Relaxed structures from a DFT study of a free-standing (111) film of 5 cation layers cut from polar orthorhombic (Pca21) ZrO2; polar axis c, with 1 HCl taken up on each face per 46 Å² cell

They can include metastable forms, forms that only their symmetry keeps from distorting, and reference structures, such as a clean host or a free molecule. Many lattices were held, and may come from another functional. Learned potentials proposed many of the starting structures, and made any amorphous part.

A film (2 Cl, 2 H, 40 O and 20 Zr atoms), relaxed in r2SCAN+rVV10:
64
Lattice="7.1749 0 0 3.5716 6.3778 0 0 0 30.9" pbc="T T F"
Cl 6.51 4.629 7.009
H 5.071 5.949 7.673
O 4.533 6.373 8.375
O 3.507 2.448 8.73
O 8.849 5.846 8.662
O 6.968 2.456 9.122
Zr 5.184 1.402 9.412
Zr 7.2 4.609 9.404
Zr 1.767 1.638 9.455
Zr 3.38 4.891 9.633
O 3.315 0.226 10.128
O 8.94 3.709 10.139
O 5.256 4.339 10.136
O 6.7 0.246 10.591
O 4.77 1.976 11.358
O 1.629 1.542 11.491
O 7.22 4.585 11.748
O 3.42 4.495 12.023
Zr 3.495 0.446 12.259
Zr 5.408 3.708 12.303
Zr 8.861 3.432 12.457
Zr 7.193 0.319 12.577
O 6.984 2.317 13.107
O 5.407 5.811 13.083
O 8.805 6.365 13.176
O 3.022 2.109 13.489
O 5.156 3.575 14.382
O 8.393 4.028 14.365
O 7.219 0.216 14.758
O 3.407 0.125 15.277
Zr 7.061 2.501 15.273
Zr 5.262 5.426 15.423
Zr 8.948 5.744 15.393
Zr 3.581 2.311 15.483
O 5.412 1.49 16.028
O 3.381 4.307 16.103
O 1.612 2.027 16.153
O 6.586 4.108 16.479
O 8.772 5.611 17.43
O 4.778 6.001 17.351
O 3.61 2.231 17.716
O 6.99 2.116 18.249
Zr 1.788 1.345 18.293
Zr 3.463 4.494 18.263
Zr 5.239 1.123 18.51
Zr 7.117 4.32 18.498
O 8.963 3.494 19.048
O 6.964 6.305 19.072
O 5.181 3.98 19.154
O 10.171 6.119 19.503
O 1.66 1.229 20.316
O 4.715 1.665 20.404
O 7.179 4.281 20.741
Zr 3.44 0.081 21.267
Zr 8.769 3.001 21.258
O 3.314 4.043 21.286
Zr 5.34 3.423 21.463
Zr 10.576 6.354 21.48
O 6.972 2.01 21.927
O 5.258 5.528 21.901
O 8.727 5.984 22.166
O 2.722 1.656 22.553
H 3.318 2.026 23.236
Cl 4.968 3.164 23.891
